Simulation summary

Q: What does DFT-r2SCAN give for As2 Sr1 Zn2(10-12) surface (space group P-3m1) (outermost layer As, subsurface Zn)?
A: The half the trace of the surface stress tensor (tensile positive) is 0.2 N/m.

Task: estimate the DFT-r2SCAN result for Al1 Nb1 Ni2(100) surface (space group Fm-3m) (outermost layer a half-occupied layer of Ni, subsurface NbAl).
Answer: half the trace of the surface stress tensor (tensile positive) 2.6 N/m

Task: estimate the DFT-r2SCAN result for B3 Fe5(001) surface (space group I4/mcm) (outermost layer a half-occupied layer of B, subsurface 2 Fe).
Answer: half the trace of the surface stress tensor (tensile positive) 0.9 N/m

Task: estimate the DFT-r2SCAN result for Ge3 Sc1(131) surface (space group Cmcm) (outermost layer 2 Ge, subsurface Ge).
Answer: half the trace of the surface stress tensor (tensile positive) 1.0 N/m

Task: estimate the DFT-r2SCAN result for Ag2 Y3 Zn9(100) surface (space group Immm) (outermost layer Ag2 Y3 Zn9, subsurface Ag2 Y3 Zn9).
Answer: half the trace of the surface stress tensor (tensile positive) 1.2 N/m

Q: What does DFT-r2SCAN give for the (100) surface of Co7NiSi16 (space group Fm-3m) (ending in half a plane of Co over 8 Si)?
A: The half the trace of the surface stress tensor (tensile positive) is 0.8 N/m.

Task: estimate the r²SCAN+rVV10 result for Mo1 O2 Sn1(11-1) surface (space group C2/m) (outermost layer O, subsurface SnMo).
Answer: half the trace of the surface stress tensor (tensile positive) 0.1 N/m

Task: estimate the r²SCAN+rVV10 result for C12H12Cl4Cu2N6(001) surface (space group C2/c) (outermost layer H, subsurface CH, H (out of CuH), C (out of C2H), C, Cl, N, C, CH (out of C2H), Cu (out of CuH), C and NH2Cl).
Answer: half the trace of the surface stress tensor (tensile positive) 0.3 N/m

Q: What does DFT-r2SCAN give for zirconium monotelluride(11-20) surface (space group P-6m2) (outermost layer ZrTe, subsurface ZrTe)?
A: The half the trace of the surface stress tensor (tensile positive) is -0.9 N/m.

Q: What does DFT-r2SCAN give for Ir7 Sc4 Si6(211) surface (space group Im-3m) (outermost layer a half-occupied layer of Sc, subsurface Si)?
A: The half the trace of the surface stress tensor (tensile positive) is 1.5 N/m.

Q: What does DFT-r2SCAN give for the (010) surface of CoGa2Al (space group Cmcm) (ending in Al over 2 Ga)?
A: The half the trace of the surface stress tensor (tensile positive) is 2.7 N/m.

Task: estimate the DFT-r2SCAN result for the (20-1) surface of BiAlS2 (space group C2/c) (ending in half a plane of Bi over S).
Answer: half the trace of the surface stress tensor (tensile positive) 0.8 N/m

Q: What does DFT-r2SCAN give for Ag1 Ba2 Pd4 Sb3(112) surface (space group P-4m2) (outermost layer PdSb, subsurface Ba2Pd2AgSb)?
A: The half the trace of the surface stress tensor (tensile positive) is 0.1 N/m.

Q: What does DFT-r2SCAN give for C5 Hf6 O1(131) surface (space group C2/m) (outermost layer C5 Hf6 O1, subsurface C5 Hf6 O1)?
A: The half the trace of the surface stress tensor (tensile positive) is 2.9 N/m.

Task: estimate the DFT-r2SCAN result for the (100) surface of Pr11Ni4In9 (space group Cmmm) (ending in 2 In (out of Ni2In2) over 2 Pr, Pr, 2 Ni (out of Ni2In2) and 2 In).
Answer: half the trace of the surface stress tensor (tensile positive) 0.4 N/m

Q: What does DFT-r2SCAN give for As1 La1 Pd1(10-10) surface (space group P6_3/mmc) (outermost layer PdAs, subsurface 2 La)?
A: The half the trace of the surface stress tensor (tensile positive) is 0.1 N/m.